According to rev-vdW-DF2, a 2D form of GeSb2Se2Te2 in R3m (number of layers: 1) (remark: doubtful) has an E_vac − E_VBM of 5.97 eV.